{"formula": "clean m-HfO₂(001)", "case": "surface Hf atom (bonded to 5 O, and to N of the adsorbate; 0.9 Å below the adsorbate-free surface's top heavy atom) beside intact adsorbed N2O, θ = 0.95 nm⁻²", "xc": "r²SCAN ΔSCF on r²SCAN+rVV10 geometries", "remark": "its lab check passed, but had no case like this; the surface is metastable, as it has a lower form; less sure for a transition metal in a compound", "ΔEB(Hf 4f7/2) relative to the substrate line [eV]": 0.31, "initial-state contribution to the Hf 4f7/2 core-level shift relative to the substrate peak [eV]": 0.09, "relaxation contribution to the Hf 4f7/2 chemical shift with respect to the substrate peak [eV]": 0.22}
{"formula": "SiO₂(101) (α-cristobalite, single SiOH: 4.9 nm⁻²)", "case": "C atom (in a molecule with no bond to the surface; bonded to 3 H and C; one of 4 alike) of intact adsorbed SiH3(NiPr2), θ = 0.61 nm⁻²", "xc": "HSE06 ΔSCF on r²SCAN+rVV10 geometries", "remark": "not checked against measurements", "C 1s XPS chemical shift referenced to the C atom bonded to C and 3 H in the free SiH₃(NiPr₂) molecule [eV]": -0.02}